According to rev-vdW-DF2, Rh_Ni in NiAl(100) (Al-terminated, site depth 1.4 Å) has a perpendicular height of rhodium measured from the outermost atoms of the clean surface of -1.12 angstrom, an off-center displacement of Rh of 0.24 angstrom, a shortest Rh–Al distance of 2.47 angstrom, a shortest Rh–Ni distance of 2.87 angstrom, a net charge on rhodium (Bader partitioning) of -2.55 e and a maximum host-atom displacement of 0.16 angstrom.
At the rev-vdW-DF2 level, a single Rh-for-Ru substitution 4.2 Å under the mixed Al–Ru termination of RuAl(110) shows a perpendicular height of rhodium measured from the outermost atoms of the clean surface of -4.22 angstrom, an off-center displacement of Rh of 0.00 angstrom, a shortest Rh–Al distance of 2.59 angstrom, a shortest Rh–Ru distance of 2.98 angstrom, a net charge on rhodium (Bader partitioning) of -1.87 e and a maximum host-atom displacement of 0.01 angstrom.